{"formula": "PtPdGeSi", "sg": "Pmn2_1", "case": "(100) face, slab thickness = 5.4 Å", "xc": "DFT (PBEsol)", "work function [eV]": 4.71}
{"formula": "BeNi", "sg": "Pm-3m", "case": "(110) face, slab thickness = 9.1 Å", "xc": "r2SCAN+rVV10", "work function [eV]": 5.27}